Calculated properties

Compound & Symmetry & Method & Remark & Formation energy from the elements [eV atom⁻¹] \\
\hline
Cr$_{2}$Ir$_{2}$CoNi & Pm & PET-OMat-S (machine-learned potential) & - & -0.13 \\
InAl$_{2}$AsSb$_{2}$ & Cm & OFR2 & doubtful: it includes the strain energy of another functional's geometry & -0.27 \\
NbTaGe & I4/mmm & DFT-PBEsol & - & -0.36 \\
HfGeO$_{4}$ (hafnium germanate) & Cmmm & DFT-PBEsol & - & -2.65 \\
Ge$_{2}$Mg$_{2}$SeTe$_{3}$ & P3m1 & r2SCAN+rVV10 & - & -0.37 \\
TiSHBr & R3m & r2SCAN+D3(BJ) & - & -1.18 \\
Au2CoSn & F-43m & optPBE-vdW & - & 0.19 \\
Hf$_{3}$Ru$_{4}$Zn & R$\bar{3}$m & DFT-HSE06 & - & -0.78 \\